Within r2SCAN meta-GGA, Bi1 O6 Sr2 Y1 (space group R-3) is found to have a VB1–VB2 splitting of 0.04 eV.